Simulation summary

DFT-LDA run on trigonal Al4Se3S (P3m1) finished: bulk modulus B = 32 GPa
GGA-PBEsol run on hexagonal Pd2RuNiGe2 (P-6m2) finished: length of lattice vector a = 4.171 Å, cell parameter along the c axis = 5.431 Å, density = 10.51 g/cm3, average nearest-neighbor distance = 2.487 Å
PET-OMat-S (machine-learned potential) run on hexagonal TaNbP2 (P-6m2) finished: bulk modulus B = 190 GPa
GGA-PBE run on Dy2Fe3Ga2Ge3 (Ibam) finished: volume = 16.4 Å^3/atom